Computed values

formula  space group  functional  mean distance from As to its nearest neighbour [Å]  mean distance from Sb to its nearest neighbour [Å]
BeCdSn2Sb3As  Cm  r²SCAN  2.264  2.465